Simulation summary

| Compound | Space group | Case | Functional | Remark | Result |
|---|---|---|---|---|---|
| GeSi3 | P3m1 | neutral Si monovacancy (site 3 of 6), supercell of 32 atoms, under germanium-rich conditions | PBEsol | - | formation enthalpy 3.1 eV |
| Fe8N | - | (101) film, about 8 Å thick | PBEsol | - | density of states N(E) averaged over approximately EF ± 0.2 eV 0.915 states/eV per atom; spin polarization near EF -23.86 %; largest on-site spin moment 2.865 μB |
| PdCo | P-6m2 | - | r²SCAN | - | cell parameter a 2.672 angstrom; c-axis length 16.99 angstrom; mass density 10.45 g cm⁻³; mean nearest-neighbour (NN) spacing 2.546 angstrom; smallest interatomic separation 2.437 angstrom |
| ScLaP | I4/mmm | - | HSE06 | doubtful: it includes the strain energy of another functional's geometry | formation energy per atom -1.2 eV per atom |
| Ga2TeS | P63mc | - | rVV10 | - | computed band gap 0.5 eV |
| GaCd2AgSe4 | I-42m | - | MACE-MPA-0 (machine-learned potential) | - | GH 13.73 GPa; E_Hill 37.13 GPa; C11 55.37 GPa; C12 37.50 GPa; C13 36.45 GPa; C33 47.99 GPa |
| Rb2N3I | P4/mbm | substitutional Ge impurity at the N site (5-fold site), on 1 of 12 sublattice sites | r²SCAN0 | doubtful | computed largest spacing between adjacent energy levels near the Fermi level 1.948 eV |
| Ti4TaAl5 | P2/m | - | r²SCAN | - | smallest interatomic separation 2.806 angstrom |
| BaCuSi | P4/nmm | - | PBEsol | - | K0 21 GPa |
| Na2CaP2O7 (sodium calcium pyrophosphate) | P-1 | neutral P monovacancy (site 1 of 2), relative to the pure elements, supercell of 48 atoms | SOGGA | doubtful: it includes the strain energy of another functional's geometry | formation enthalpy 15.2 eV |
| Pb2GeTeSe2 | C2/m | - | PBEsol | - | ΔH_mix relative to Pb2GeTe3 (Immm) and Pb2GeSe3 (Immm) 3.545 meV/atom |
| Al2Ga2Eu(100) surface | I4/mmm | slab thickness = 4.2 Å | PBEsol+SOC | - | E_surf 1.1 J/m^2 |